crystal & space group & system & method & result \\
\hline
monoclinic gallium oxide & - & Mo dopant on a Ga site (MoGa), charge +1, spin 1, on the Ga site with 6 O at a mean 2.00 Å, about C1 symmetry, nucleus: Ga with 6 O at 1.92 to 2.08 Å, 3.09 Å from the atom with the most spin & DD-PBE0 on HSE06 geometries & quadrupole coupling eQVzz/h of ⁶⁹Ga 12.8 MHz; net spin on the atom (in its Voronoi cell) 0.010 electrons \\
wurtzite gallium nitride & P63mc & Sc–Cd complex (ScGa–CdGa), charge 0, spin 1/2, about Cs symmetry, nucleus: Ga with 4 N at 1.94 to 1.95 Å, 4.37 Å from the atom with the most spin, mean of 2 alike & HSE06 & quadrupole coupling eQVzz/h of ⁶⁹Ga 2.52 MHz; field-gradient asymmetry η 0.87; net spin on the atom (in its Voronoi cell) 0.000 electrons; net s spin on the atom (in its PAW sphere) -0.001 electrons; net d spin on the atom (in its PAW sphere) 0.001 electrons \\